{"compound": "SnSi15", "space_group": "Cm", "system": "neutral Si vacancy (site 11 of 15), 48-atom cell", "method": "LDA", "remark": "doubtful", "net μ_spin per cell [μ_B]": 0.493, "largest on-site spin moment [μ_B]": 0.052}
{"compound": "CoPt3", "space_group": "Pm-3m", "system": "Sn substituting for Pt, 1 in 24", "method": "BEEF-vdW", "remark": "doubtful", "net μ_spin per cell [μ_B]": 22.23}
{"compound": "MgSc₂MnO₆", "space_group": "R3̄", "system": "Ca incorporated on the Mg sublattice, sublattice concentration 1/4", "method": "LDA", "net μ_spin per cell [μ_B]": 12, "largest on-site spin moment [μ_B]": 2.880}
{"compound": "CdSiP₂ (cadmium silicon phosphide)", "space_group": "I4̄2d", "system": "Mn incorporated on the Si sublattice, sublattice concentration 1/10", "method": "PBEsol", "net μ_spin per cell [μ_B]": 3, "largest on-site spin moment [μ_B]": 2.631}